Simulation summary

rigid-ion Morse (force field) gives orthorhombic GeSi2O6 [C222, no. 21] (+1% uniaxial strain along [100]) a strain-induced change in total energy of 0.550 meV/atom and a uniaxial stress (tension positive) of 1.188 GPa.
PET-MAD-S 1.6 (machine-learned potential) predicts that calcite-type GaBO3 (+3% biaxial strain in the (10-10) plane, other dimensions held) has a strain-induced change in total energy of 20.11 meV/atom and a half-trace of the in-plane stress tensor (compression negative) of 11.44 GPa.